Relaxed structures from a DFT study of interstitial Cl in GaAl3P4 (P-43m)

They can include metastable forms and reference structures, such as a clean host or a free molecule. Learned potentials proposed many of the starting structures, and made any amorphous part.

A periodic cell (Al18ClGa6P24, charge -1), relaxed in r2SCAN:
49
Lattice="-5.4726 -5.4726 5.4726 -5.4726 5.4726 5.4726 -5.4726 0 -10.9453" pbc="T T T"
P -6.876 1.4 -6.864
Ga -5.457 0.098 -5.504
Al -8.231 2.722 -5.47
Al -8.218 -2.727 -5.441
Ga -10.955 -0.001 -5.448
P -9.782 -4.133 -4.139
P -6.816 -1.167 -4.129
P -9.602 1.389 -4.099
Al -10.999 -2.723 -2.758
Al -10.957 2.765 -2.753
Al -5.504 -2.728 -2.726
Al -2.769 0 -2.738
Al -8.208 0.061 -2.736
Al -5.473 2.721 -2.716
P -12.317 1.37 -1.467
P -9.531 -1.409 -1.418
P -9.589 4.113 -1.353
P -4.12 -1.356 -1.35
P -6.841 1.387 -1.342
P -6.819 -4.129 -1.169
Ga -10.896 -0.044 -0.04
Ga -5.484 0.01 0.02
Ga -0.116 -0.013 -0.028
Al -8.191 2.76 0.013
Al -8.192 -2.715 0.053
P -9.568 -4.072 1.384
P -12.312 -1.47 1.367
P -1.423 -1.38 1.367
P -6.831 -1.349 1.409
P -9.467 1.367 1.383
P -4.114 1.382 1.38
P -6.849 4.09 1.425
Cl -12.426 1.478 1.48
Al -13.695 0.026 2.743
Al -2.755 0.007 2.739
Al -5.478 -2.726 2.759
Al -8.18 0.013 2.775
Al -5.479 2.729 2.77
P -6.894 -4.089 4.074
P -9.591 -1.351 4.121
P -4.115 -1.351 4.113
P -4.128 4.114 4.12
P -6.841 1.38 4.151
Al -8.233 -2.728 5.467
Al -8.246 2.731 5.486
Ga -10.938 -0.019 5.576
P -6.88 -1.357 6.831
P -9.583 1.376 6.882
Al -8.226 0.001 8.203

A periodic cell (Al18ClGa6P24, charge +1), relaxed in r2SCAN with forces of up to 0.11 eV/Å left:
49
Lattice="-5.4726 -5.4726 5.4726 -5.4726 5.4726 5.4726 -5.4726 0 -10.9453" pbc="T T T"
P -6.852 1.361 -6.896
P -9.547 -1.326 -6.827
Al -8.241 2.685 -5.553
Al -8.225 -2.744 -5.475
Ga -5.511 0.026 -5.509
P -9.784 -4.141 -4.313
P -6.832 -1.359 -4.093
P -9.589 1.376 -4.112
Al -10.958 -2.738 -2.763
Al -2.722 0.1 -2.803
Al -11.021 2.684 -2.753
Al -5.288 -2.539 -2.711
Al -8.212 0.02 -2.744
Al -5.495 2.735 -2.75
Cl -7.812 -4.024 -2.36
P -9.567 -1.354 -1.366
P -12.355 1.351 -1.36
P -6.851 1.386 -1.379
P -9.672 4.025 -1.367
P -3.987 -1.209 -1.338
P -6.36 -3.668 -0.869
Ga -0.163 -0.033 -0.171
Ga -10.966 0.02 -0.011
Ga -5.462 0.071 0.002
Al -8.225 2.725 -0.016
Al -8.193 -2.527 0.187
P -9.59 -4.065 1.31
P -12.329 -1.445 1.276
P -1.386 -1.354 1.361
P -9.607 1.395 1.391
P -4.099 1.419 1.357
P -6.879 4.105 1.361
P -6.798 -1.203 1.485
Al -14.14 -0.426 2.29
Al -2.753 0.019 2.701
Al -5.501 2.734 2.72
Al -5.442 -2.666 2.758
Al -8.224 0.096 2.8
P -6.883 -4.017 4.013
P -9.584 -1.359 4.077
P -6.848 1.419 4.142
P -4.142 4.098 4.063
Al -8.208 -2.703 5.459
Ga -5.482 0.014 5.468
Al -8.206 2.776 5.482
Ga -10.855 -0.098 5.572
P -6.848 -1.343 6.836
P -9.563 1.409 6.87
Al -8.223 -0.003 8.214

A periodic cell (Al18ClGa6P24, atomic moments summing to 0.3 μB), relaxed in r2SCAN with forces of up to 0.15 eV/Å left:
49
Lattice="-5.4726 -5.4726 5.4726 -5.4726 5.4726 5.4726 -5.4726 0 -10.9453" pbc="T T T"
P -6.862 1.38 -6.874
P -9.55 -1.323 -6.844
Al -8.228 -2.733 -5.485
Ga -10.946 0.002 -5.469
Ga -5.509 0.021 -5.503
Al -8.243 2.728 -5.501
P -9.793 -4.096 -4.327
P -6.835 -1.362 -4.099
P -9.579 1.355 -4.105
Al -10.962 -2.73 -2.764
Al -2.72 0.095 -2.802
Al -10.967 2.726 -2.758
Al -5.314 -2.56 -2.719
Al -13.684 0.018 -2.717
Al -8.211 0 -2.741
Cl -7.87 -4.11 -2.387
P -9.57 -1.359 -1.363
P -12.326 1.374 -1.367
P -6.848 1.386 -1.377
P -3.997 -1.225 -1.349
P -9.653 4.038 -1.321
P -6.391 -3.688 -0.901
Ga -0.153 -0.022 -0.161
Ga -10.954 0.012 -0.005
Ga -5.461 0.068 -0.004
Al -8.221 2.73 -0.002
Al -8.198 -2.548 0.168
P -9.587 -4.067 1.323
P -12.284 -1.431 1.296
P -1.381 -1.347 1.366
P -9.596 1.393 1.396
P -4.096 1.417 1.355
P -6.861 4.105 1.369
P -6.808 -1.208 1.47
Al -14.266 -0.544 2.167
Al -10.954 -2.73 2.728
Al -5.449 -2.664 2.745
Al -2.74 0.028 2.706
Al -5.482 2.741 2.729
Al -8.219 0.096 2.804
P -6.889 -4.008 4.009
P -9.583 -1.347 4.092
P -6.838 1.423 4.147
Al -8.208 -2.698 5.461
Al -8.204 2.781 5.49
Ga -10.866 -0.072 5.57
P -6.86 -1.336 6.844
P -9.553 1.412 6.879
P -9.601 -1.361 9.543

A periodic cell (Al18ClGa6P24, charge +1), relaxed in r2SCAN with forces of up to 0.12 eV/Å left:
49
Lattice="-5.4726 -5.4726 5.4726 -5.4726 5.4726 5.4726 -5.4726 0 -10.9453" pbc="T T T"
Al -8.152 0.019 -8.224
P -6.814 1.374 -6.867
P -9.427 -1.309 -6.733
Ga -5.541 -0.068 -5.489
Ga -10.885 0.046 -5.455
Al -8.217 2.713 -5.536
Al -8.16 -2.768 -5.423
P -9.604 -4.112 -4.135
P -6.85 -1.391 -4.068
P -4.198 1.287 -4.11
P -9.54 1.4 -4.089
P -12.296 4.115 -4.119
Al -10.995 -2.717 -2.817
Al -2.73 0.009 -2.757
Al -5.5 2.743 -2.766
Al -5.489 -2.737 -2.725
Al -8.189 0.003 -2.735
Al -10.953 2.731 -2.744
P -9.647 -1.349 -1.451
P -4.108 -1.335 -1.351
P -12.317 1.367 -1.379
P -6.829 1.379 -1.354
P -9.598 4.078 -1.376
Al -8.652 -3.171 -0.446
Ga -10.969 -0.004 -0.007
Ga -5.272 0.245 0.007
Al -8.212 2.744 -0.008
Cl -6.786 -2.392 0.436
P -12.315 -1.432 1.282
P -9.595 1.387 1.352
P -3.947 1.527 1.399
P -6.855 4.11 1.358
P -6.414 -0.849 1.83
Al -13.761 -0.147 2.585
Al -5.452 2.792 2.72
Al -8.302 0.125 2.829
Al -5.288 -2.678 2.908
P -12.362 1.167 3.889
P -6.831 -4.055 4.056
P -9.595 -1.366 4.082
P -6.795 1.422 4.12
Ga -5.489 -5.459 5.432
Al -8.132 -2.642 5.423
Ga -10.978 -0.003 5.458
Al -8.198 2.773 5.481
P -6.824 -1.29 6.8
P -9.588 1.403 6.829
Al -8.214 0.023 8.186
P -9.57 -1.34 9.56

A periodic cell (Al18ClGa6P24, charge +1), relaxed in r2SCAN with forces of up to 0.10 eV/Å left:
49
Lattice="-5.4726 -5.4726 5.4726 -5.4726 5.4726 5.4726 -5.4726 0 -10.9453" pbc="T T T"
Al -8.14 -0.012 -8.119
P -9.54 -1.403 -6.811
P -6.847 1.419 -6.793
Al -8.261 2.758 -5.49
Al -8.188 -2.749 -5.433
Ga -5.535 0.067 -5.426
Ga -10.937 5.417 -5.412
P -9.721 1.4 -4.22
P -9.585 -4.101 -4.093
P -12.311 -1.4 -4.101
P -6.851 -1.339 -4.059
Al -8.393 0.032 -2.914
Al -10.939 -2.738 -2.716
Al -13.676 -0.037 -2.734
Al -2.7 -0.02 -2.719
Al -10.996 2.726 -2.726
P -7.274 1.863 -1.857
P -4.006 -1.487 -1.378
P -9.557 -1.358 -1.366
P -12.336 1.354 -1.363
P -9.726 4.228 -1.397
Cl -6.899 0.399 -0.392
Al -8.167 -2.752 0.009
Ga -10.955 0.013 -0.025
Al -8.402 2.925 -0.029
Ga -4.968 -0.502 0.477
P -12.354 -1.335 1.345
P -9.587 1.379 1.348
P -6.854 4.071 1.34
P -9.545 -4.118 1.384
P -4.015 1.352 1.462
P -6.79 -1.591 1.585
Al -10.852 -2.633 2.633
Al -13.705 0.025 2.747
Al -8.204 -0.022 2.719
Al -5.494 2.706 2.732
Al -10.969 2.714 2.753
Al -5.389 -2.908 2.887
P -9.554 -1.382 4.118
P -12.308 1.346 4.117
P -6.831 1.307 4.063
P -4.139 4.102 4.085
P -6.834 -4.195 4.184
Ga -5.517 -0.063 5.417
Al -8.184 -2.774 5.476
Ga -10.942 -0.023 5.475
Al -8.139 2.633 5.478
P -9.554 1.316 6.843
P -6.87 4.076 6.862

A periodic cell (Al18ClGa6P24, charge +1), relaxed in r2SCAN with forces of up to 0.13 eV/Å left:
49
Lattice="-5.4726 -5.4726 5.4726 -5.4726 5.4726 5.4726 -5.4726 0 -10.9453" pbc="T T T"
P -6.885 1.13 -7.034
Al -8.647 2.262 -5.896
Al -8.204 -2.764 -5.464
Ga -5.5 -0.039 -5.471
P -9.591 -4.117 -4.107
P -6.846 -1.398 -4.099
P -9.662 1.248 -4.088
P -4.117 1.372 -4.098
P -12.317 -1.432 -4.047
Al -10.952 -2.773 -2.703
Al -5.444 -2.712 -2.732
Al -13.654 -0.037 -2.712
Al -8.188 -0.024 -2.739
Al -2.74 -0.008 -2.744
Al -10.968 2.706 -2.749
P -4.088 -1.373 -1.365
P -6.824 1.384 -1.394
P -9.592 4.073 -1.377
P -6.792 -4.082 -1.337
P -9.563 -1.368 -1.336
P -12.29 1.339 -1.33
Al -8.193 -2.735 0.03
Ga -5.481 -0.022 -0.021
Ga -10.723 0.213 0.028
Al -8.127 2.801 -0.033
Cl -12.254 -2.375 0.402
P -6.82 4.152 1.342
P -6.821 -1.388 1.373
P -4.129 1.328 1.357
P -9.408 1.5 1.42
P -11.885 -0.882 1.849
Al -2.814 -0.18 2.604
Al -5.476 -2.776 2.744
Al -8.15 -0.015 2.744
Al -5.524 2.722 2.673
Al -13.772 0.095 2.845
Al -10.762 -2.712 2.922
P -4.179 4.087 4.038
P -6.841 -4.138 4.109
P -4.122 -1.43 4.116
P -6.808 1.337 4.099
P -9.428 -1.345 4.23
Al -8.211 2.677 5.431
Al -8.157 -2.802 5.539
Ga -5.537 -0.107 5.479
Ga -10.88 0.016 5.507
Ga -5.496 5.434 5.482
P -6.839 4.007 6.776
P -9.532 1.363 6.879

A periodic cell (Al36ClGa12P48, charge -1), relaxed in r2SCAN:
97
Lattice="5.4726 10.9453 5.4726 5.4726 5.4726 -10.9453 -5.4726 10.9453 -5.4726" pbc="T T T"
P 1.181 17.755 -15.071
Al 0.007 13.673 -13.678
P 1.373 15.035 -12.315
P 4.123 17.764 -12.124
Al 2.749 13.673 -10.959
Ga 0.009 16.405 -10.951
Ga 0.014 10.95 -10.948
Al -2.729 13.677 -10.943
Ga 5.492 16.396 -10.869
Al 2.738 19.148 -10.89
P 4.107 9.578 -9.601
P 1.396 12.312 -9.591
P -1.364 15.05 -9.586
P 4.1 15.019 -9.555
P 1.361 17.772 -9.559
P 4.112 20.533 -9.56
P 6.839 23.246 -9.574
Al 5.428 8.201 -8.212
Al 2.753 10.933 -8.238
Al 0.017 13.679 -8.246
Al 5.474 13.661 -8.217
Al 2.735 16.396 -8.207
Al 0.003 19.149 -8.221
Al 5.486 19.149 -8.215
Al 2.743 21.89 -8.203
P -1.355 12.299 -6.965
P 1.421 9.524 -6.892
P 6.868 9.551 -6.864
P 4.123 12.291 -6.866
P 6.848 15.03 -6.853
P 4.113 17.778 -6.861
P 4.099 6.823 -6.833
P 1.369 15.043 -6.834
P 1.376 20.514 -6.849
P 6.848 20.522 -6.849
P 4.103 23.259 -6.841
Al 2.748 8.181 -5.472
Ga 0.056 10.891 -5.529
Ga 5.485 10.913 -5.497
Al -2.729 13.673 -5.452
Al 2.782 13.669 -5.49
Al 8.201 13.663 -5.467
Ga 5.489 16.411 -5.489
Ga 10.867 16.387 -5.488
Ga 0.031 16.505 -5.496
Al 8.218 19.148 -5.488
Al 2.764 19.155 -5.489
P 1.385 6.824 -4.109
P -1.353 9.459 -4.12
P 4.122 9.554 -4.121
P 1.49 12.302 -4.116
P 6.838 12.291 -4.112
P 4.125 15.049 -4.119
P 9.548 15.013 -4.093
P -1.335 15.239 -4.134
P 1.414 17.816 -4.101
P 6.862 17.77 -4.124
P 4.127 20.506 -4.127
Cl -1.461 12.406 -4.01
Al 5.491 19.131 -2.762
Al 2.743 21.87 -2.775
Al 2.746 5.458 -2.742
Al 0.013 8.168 -2.74
Al 2.777 10.928 -2.742
Al -2.732 10.963 -2.739
Al -0.02 13.675 -2.74
Al 5.476 13.667 -2.748
Al 2.748 16.4 -2.748
Al 8.21 16.403 -2.733
Al 0.019 19.157 -2.732
P 1.376 4.096 -1.382
P -1.364 6.828 -1.372
P 4.096 6.866 -1.4
P 1.363 9.582 -1.375
P 4.113 12.311 -1.368
P 1.379 15.048 -1.373
P 6.84 15.033 -1.372
P -1.36 17.8 -1.359
P 4.115 17.773 -1.399
P 1.376 20.525 -1.362
Ga 0.013 5.461 -0.013
Al 2.734 8.211 -0.015
Ga 5.478 10.94 -0.005
Al 2.742 13.679 -0.008
Ga 0.006 16.409 -0.003
Ga 5.475 16.414 -0.006
Al 2.741 19.111 -0.012
P 1.364 6.851 1.354
P 4.112 9.564 1.361
P 1.403 12.313 1.386
P 6.842 12.306 1.356
P 4.112 15.039 1.362
Al 2.745 5.516 2.73
Al 2.745 10.929 2.729
Al 5.483 13.674 2.731
Al 2.748 16.409 2.727
P 4.088 12.309 4.072

A periodic cell (Al36ClGa12P48, charge +1), relaxed in r2SCAN:
97
Lattice="5.4726 10.9453 5.4726 5.4726 5.4726 -10.9453 -5.4726 10.9453 -5.4726" pbc="T T T"
P 1.282 14.976 -12.307
Al 2.735 13.656 -10.962
Ga -0.014 16.452 -10.957
Al 2.74 8.213 -10.943
Ga -0.005 10.957 -10.938
Al 2.772 19.34 -10.731
P 4.112 9.577 -9.573
P 1.372 12.321 -9.572
P 4.079 15.033 -9.575
P -1.36 15.078 -9.569
P 1.399 17.797 -9.586
P 4.153 20.677 -9.44
Al 0.03 8.246 -8.222
Al 5.463 8.175 -8.228
Al 2.747 10.953 -8.21
Al 0.001 13.691 -8.215
Al 5.468 13.665 -8.212
Al 2.736 16.421 -8.197
Al 0.002 19.148 -8.207
Al 5.479 19.18 -8.169
Al 5.388 24.577 -8.213
Al 2.69 21.96 -8.144
P 4.086 6.847 -6.855
P -1.382 12.319 -6.865
P 6.823 15.057 -6.866
P 6.861 9.544 -6.829
P 1.377 9.608 -6.835
P 4.106 12.313 -6.84
P 1.372 15.04 -6.844
P 4.103 17.794 -6.849
P 1.355 20.525 -6.839
P 6.854 20.543 -6.824
P 4.062 23.278 -6.791
Ga 0.01 5.485 -5.48
Al 2.729 8.218 -5.475
Ga 5.467 10.929 -5.478
Ga -0.013 10.981 -5.489
Al -2.752 13.647 -5.484
Al 2.738 13.675 -5.474
Al 8.174 13.669 -5.497
Ga -0.002 16.404 -5.48
Ga 5.476 16.427 -5.481
Al 2.734 19.162 -5.484
Al 2.726 2.774 -5.446
P -4.31 12.245 -4.311
P -1.358 9.5 -4.195
P 1.377 6.848 -4.102
P 4.104 9.563 -4.104
P 1.36 12.324 -4.076
P 6.82 12.317 -4.118
P -1.353 15.02 -4.088
P 9.533 15.026 -4.13
P 4.109 15.052 -4.123
P 1.362 17.793 -4.131
P 6.847 17.797 -4.108
P 4.102 20.526 -4.112
Al -3.171 10.508 -3.174
Al 2.807 16.489 -2.787
Al -0.019 19.142 -2.773
Al 2.725 21.887 -2.756
Al 0.006 2.742 -2.735
Al -2.733 5.476 -2.736
Al 2.737 5.478 -2.727
Al -0.015 8.181 -2.74
Al 2.751 10.947 -2.74
Al 5.467 13.69 -2.746
Al 0.219 13.873 -2.703
Al -2.729 16.399 -2.731
Al 8.196 16.412 -2.748
Cl -2.317 12.375 -2.345
P 1.376 4.104 -1.362
P -1.365 6.833 -1.367
P 4.108 6.839 -1.37
P 1.373 9.556 -1.397
P 4.098 12.327 -1.377
P 6.835 15.052 -1.374
P -1.381 17.792 -1.383
P 4.158 17.806 -1.413
P 1.348 20.5 -1.415
P 1.513 15.208 -1.322
P -0.87 12.743 -0.875
Al 2.735 19.104 -0.087
Ga 0.01 5.467 0.007
Al 2.739 8.193 -0.007
Ga 5.465 10.955 -0.004
Al 2.779 13.709 0.005
Ga 0.014 16.483 0.012
Ga 0.101 10.834 0.097
P 4.085 9.586 1.349
P 1.379 6.833 1.375
P 6.836 12.326 1.367
P 1.378 12.361 1.375
P 4.126 15.072 1.377
P 1.385 17.827 1.381
Al 2.708 10.945 2.706
P 4.032 12.337 4.027
Ga 5.313 10.878 5.31

A periodic cell (Al36ClGa12P48, atomic moments summing to 0.3 μB), relaxed in r2SCAN with forces of up to 0.13 eV/Å left:
97
Lattice="5.4726 10.9453 5.4726 5.4726 5.4726 -10.9453 -5.4726 10.9453 -5.4726" pbc="T T T"
P 1.288 14.99 -12.269
Al 2.728 13.666 -10.956
Al 2.735 8.223 -10.949
Ga -0.012 10.973 -10.948
Ga -0.007 16.438 -10.938
Al 2.764 19.32 -10.759
P 4.107 9.584 -9.575
P 1.369 12.322 -9.57
P 4.088 15.036 -9.573
P -1.37 15.075 -9.562
P 1.394 17.805 -9.577
P 4.137 20.662 -9.455
Al 0.027 8.246 -8.222
Al 5.468 8.183 -8.239
Al 2.743 10.953 -8.219
Al -0.002 13.689 -8.214
Al 5.473 13.669 -8.212
Al 2.739 16.426 -8.201
Al 0 19.152 -8.205
Al 5.478 19.183 -8.179
Al 5.441 24.618 -8.222
Al 2.699 21.96 -8.144
P 4.099 6.846 -6.851
P -1.376 12.316 -6.854
P 6.831 15.056 -6.864
P 1.388 9.604 -6.847
P 6.855 9.551 -6.833
P 4.104 12.316 -6.844
P 1.374 15.045 -6.847
P 4.106 17.798 -6.845
P 1.355 20.527 -6.838
P 6.844 20.55 -6.827
P 4.068 23.299 -6.812
Ga 0.004 5.5 -5.489
Al 2.734 8.217 -5.478
Ga 5.469 10.934 -5.479
Ga 0.009 10.966 -5.483
Al -2.762 13.652 -5.481
Al 2.739 13.681 -5.473
Al 8.186 13.679 -5.485
Ga -0.003 16.404 -5.476
Ga 5.484 16.429 -5.478
Al 2.736 19.168 -5.48
Al 2.726 2.773 -5.449
P -4.32 12.281 -4.321
P -1.318 9.517 -4.19
P 1.38 6.85 -4.106
P 4.103 9.57 -4.103
P 1.369 12.331 -4.08
P 6.825 12.321 -4.115
P -1.361 15.024 -4.092
P 9.543 15.039 -4.126
P 4.11 15.056 -4.122
P 1.364 17.795 -4.128
P 6.851 17.803 -4.108
P 4.107 20.535 -4.115
Al -3.301 10.376 -3.306
Al 2.805 16.489 -2.779
Al -0.008 19.148 -2.762
Al 2.726 21.889 -2.752
Al 0.001 2.749 -2.74
Al -2.734 5.476 -2.74
Al 2.729 5.477 -2.734
Al -0.007 8.193 -2.747
Al 2.748 10.952 -2.737
Al 5.472 13.696 -2.745
Al 0.191 13.851 -2.711
Al -2.728 16.402 -2.729
Al 8.201 16.416 -2.749
Cl -2.365 12.278 -2.37
P 1.373 4.111 -1.366
P -1.366 6.842 -1.369
P 4.103 6.838 -1.369
P 1.376 9.561 -1.387
P 4.101 12.331 -1.375
P 6.835 15.061 -1.373
P -1.375 17.791 -1.376
P 4.139 17.825 -1.407
P 1.352 20.512 -1.409
P 1.497 15.192 -1.34
P -0.902 12.729 -0.907
Ga 0.004 5.469 0.004
Al 2.742 8.2 -0.001
Ga 5.467 10.956 0.001
Al 2.77 13.713 0.004
Ga 0.023 16.467 0.02
Al 2.729 19.145 -0.039
Ga 0.09 10.854 0.087
P 1.381 6.834 1.373
P 4.088 9.587 1.359
P 6.835 12.328 1.37
P 1.383 12.358 1.377
P 4.127 15.078 1.367
P 1.387 17.814 1.38
Al 2.709 10.954 2.707
P 4.024 12.347 4.02
Ga 5.321 10.893 5.317

A periodic cell (Al36ClGa12P48, charge +1), relaxed in r2SCAN:
97
Lattice="5.4726 10.9453 5.4726 5.4726 5.4726 -10.9453 -5.4726 10.9453 -5.4726" pbc="T T T"
Al 0.013 13.68 -13.685
Al 2.735 16.414 -13.674
P 1.375 15.046 -12.312
P 4.101 17.785 -12.312
P 4.099 23.276 -12.307
Al 2.836 8.241 -11.018
Al 2.74 13.672 -10.952
Al -2.656 13.668 -10.894
Ga 0.043 16.424 -10.926
Al 2.747 19.152 -10.936
Ga 5.456 21.893 -10.936
P 4.19 9.545 -9.652
P 1.36 12.298 -9.599
P 4.11 15.045 -9.591
P -1.341 15.07 -9.57
P 4.098 20.526 -9.57
P 1.406 17.787 -9.544
Al 2.695 10.788 -8.365
Al -0.035 13.667 -8.253
Al 2.822 5.5 -8.18
Al 0.011 8.23 -8.21
Al 5.511 8.216 -8.207
Al 5.45 13.677 -8.22
Al 2.775 16.394 -8.203
Al 0.021 19.156 -8.2
Al 5.478 19.161 -8.216
Al 2.731 21.898 -8.215
P 4.066 12.111 -7.049
P -1.378 12.305 -6.855
P 1.304 15.056 -6.894
P 6.859 20.516 -6.857
P 4.111 23.257 -6.855
P 4.16 6.869 -6.814
P 1.363 9.568 -6.833
P 6.869 9.588 -6.834
P 6.814 15.066 -6.811
P 4.12 17.788 -6.821
P 1.372 20.536 -6.837
Al 2.31 13.235 -5.898
Al 2.756 8.212 -5.468
Ga -5.457 10.945 -5.481
Ga -0.083 10.875 -5.474
Ga 5.465 10.932 -5.483
Al -2.739 13.674 -5.481
Al 8.214 13.701 -5.458
Ga -0.032 16.412 -5.463
Al 2.74 19.166 -5.475
Ga 5.474 21.877 -5.502
Ga 0.036 5.486 -5.421
Ga 5.673 16.655 -5.441
Cl 4.167 14.022 -5.021
P 1.398 6.865 -4.079
P -1.399 9.538 -4.08
P 4.119 9.577 -4.098
P 1.273 12.235 -4.095
P -4.09 12.309 -4.105
P 6.832 12.344 -4.091
P -1.386 15.05 -4.107
P 9.596 15.059 -4.103
P 1.346 17.804 -4.122
P 7.016 17.932 -4.052
P 4.111 20.521 -4.114
P 4.519 15.554 -3.622
Al 0.022 2.733 -2.744
Al -2.719 5.475 -2.737
Al 2.754 5.469 -2.73
Al 0.022 8.222 -2.72
Al 2.765 10.953 -2.749
Al -0.034 13.686 -2.745
Al -2.727 16.433 -2.729
Al -0.016 19.169 -2.738
Al 2.734 21.876 -2.746
Al 2.622 16.525 -2.629
Al 5.667 13.735 -2.534
P 1.384 4.107 -1.375
P -1.354 6.852 -1.373
P 4.11 6.851 -1.373
P 1.392 9.603 -1.368
P 4.114 12.366 -1.388
P 1.346 15.028 -1.359
P 1.379 20.509 -1.375
P 4.139 17.803 -1.343
P 6.995 15.115 -1.239
Ga 0.045 5.508 -0.013
Al 2.751 8.222 -0.004
Ga 0.011 10.955 0
Ga 5.475 10.967 -0.007
Al 2.746 13.69 0.017
Al 2.724 19.146 0.013
P 1.395 6.869 1.378
P 4.109 9.589 1.353
P 1.374 12.317 1.375
P 6.864 12.318 1.361
P 4.12 15.051 1.374
P 1.373 17.773 1.368
Al 2.732 10.925 2.727
P 4.126 12.284 4.06

A periodic cell (Al36ClGa12P48, charge +1), relaxed in r2SCAN:
97
Lattice="5.4726 10.9453 5.4726 5.4726 5.4726 -10.9453 -5.4726 10.9453 -5.4726" pbc="T T T"
Al 0.013 13.667 -13.671
Al 2.729 16.411 -13.684
P 4.099 12.338 -12.304
P 1.364 15.049 -12.309
P 4.089 17.791 -12.323
Ga -0.068 16.398 -10.997
Ga 5.459 16.43 -10.954
Al 2.709 19.164 -10.988
Al 2.768 8.193 -10.944
Ga -0.003 10.957 -10.937
Ga 5.463 10.954 -10.945
Al -2.726 13.663 -10.909
Al 2.733 13.694 -10.929
P 1.222 17.846 -9.701
P 4.097 9.583 -9.574
P 1.363 12.327 -9.568
P 6.814 12.337 -9.57
P -1.372 15.047 -9.562
P 4.091 15.093 -9.556
P 4.078 20.542 -9.608
P 6.846 23.244 -9.563
Al 2.547 16.463 -8.409
Al 5.579 19.27 -8.31
Al 5.467 8.207 -8.22
Al -2.73 10.93 -8.202
Al 2.716 10.94 -8.212
Al 0.001 13.688 -8.191
Al 5.439 13.683 -8.19
Al 8.236 16.422 -8.18
Al 2.729 21.899 -8.199
Al 2.798 5.448 -8.143
P 3.677 18.292 -7.343
P 1.335 9.574 -6.863
P 6.821 9.596 -6.862
P 1.384 15.078 -6.852
P 1.207 20.652 -6.876
P 4.09 6.868 -6.841
P -1.378 12.318 -6.844
P 4.085 12.312 -6.842
P 6.936 14.956 -6.836
P 6.863 20.53 -6.811
P 4.101 23.259 -6.836
Cl 4.042 16.833 -5.887
Ga 0.004 5.464 -5.457
Al 2.7 8.216 -5.482
Ga -5.458 10.934 -5.464
Ga -0.016 10.944 -5.474
Ga 5.462 10.95 -5.472
Al 8.298 13.602 -5.466
Al -2.74 13.685 -5.474
Al 2.749 13.675 -5.461
Ga -0.005 16.435 -5.484
Al 2.55 19.359 -5.511
Ga 5.954 15.935 -4.997
P 1.363 6.844 -4.097
P -1.377 9.571 -4.103
P 4.052 9.607 -4.129
P -4.101 12.315 -4.104
P 1.343 12.333 -4.112
P 6.854 12.309 -4.102
P 9.592 15.034 -4.094
P -1.373 15.066 -4.118
P 1.393 17.799 -4.126
P 4.094 20.502 -4.135
P 6.93 17.782 -4.021
P 4.143 14.847 -3.894
Al 5.395 8.239 -2.76
Al 0.008 2.744 -2.725
Al -2.717 5.481 -2.717
Al 2.728 5.474 -2.732
Al -0.004 8.215 -2.733
Al 2.702 10.959 -2.74
Al -0.023 13.691 -2.743
Al 2.755 16.408 -2.717
Al 0.013 19.137 -2.731
Al 5.441 19.128 -2.735
Al 5.524 13.533 -2.573
P 1.363 4.113 -1.361
P 4.083 6.857 -1.368
P 1.356 9.587 -1.366
P 1.357 15.045 -1.372
P -1.337 17.741 -1.394
P 4.102 17.774 -1.356
P 1.374 20.51 -1.366
P 4.034 12.28 -1.297
P 6.863 15.031 -1.332
Al 2.714 8.216 0.004
Al 2.721 13.7 0.017
Ga 0.016 16.422 -0.013
Al 2.732 19.144 0.009
Ga 5.386 10.981 0.075
P 4.086 9.549 1.403
P 1.38 12.291 1.38
P 6.837 12.305 1.394
P 4.102 15.049 1.382
Al 2.72 5.476 2.716
P 4.121 12.312 4.113

A periodic cell (Al18ClGa6P24, charge +1), relaxed in r2SCAN with forces of up to 0.13 eV/Å left:
49
Lattice="-5.4726 -5.4726 5.4726 -5.4726 5.4726 5.4726 -5.4726 0 -10.9453" pbc="T T T"
Al -8.145 -0.034 -8.196
P -9.428 -1.504 -6.843
P -6.806 1.26 -6.767
Al -8.1 -2.862 -5.466
Al -8.161 2.687 -5.486
Ga -10.911 5.442 -5.479
Ga -5.436 -0.076 -5.42
Ga -10.419 -0.513 -4.991
P -9.524 -4.172 -4.105
P -6.842 -1.41 -4.087
P -4.085 1.355 -4.104
P -9.477 1.348 -4.029
P -12.239 -1.606 -3.905
Al -13.643 -0.041 -2.765
Al -8.126 -0.025 -2.662
Al -2.733 0.012 -2.734
Al -10.942 2.695 -2.739
Al -5.45 2.71 -2.729
Al -10.842 -2.925 -2.598
P -15.004 -1.394 -1.369
P -9.519 -1.421 -1.351
P -4.209 -1.276 -1.403
P -12.277 1.287 -1.418
P -9.578 4.086 -1.394
P -6.825 1.394 -1.332
Ga -10.971 -0.086 -0.066
Al -8.161 -2.76 0.03
Ga -5.503 0.04 0.031
Al -8.231 2.739 -0.022
P -9.695 1.375 1.237
P -6.853 4.127 1.336
P -12.291 -1.419 1.363
P -6.817 -1.359 1.407
P -4.047 1.334 1.372
Al -8.37 0.015 2.548
Al -5.352 2.825 2.614
Al -5.445 -2.77 2.749
Al -13.643 -0.049 2.734
Al -10.962 2.71 2.733
P -7.243 1.859 3.61
P -6.8 -4.139 4.1
P -9.548 -1.382 4.089
P -12.304 1.347 4.102
Cl -6.847 0.242 4.896
Ga -10.928 -0.003 5.434
Al -8.146 -2.771 5.464
Al -8.351 2.903 5.45
P -9.544 1.355 6.805
P -6.817 4.065 6.811
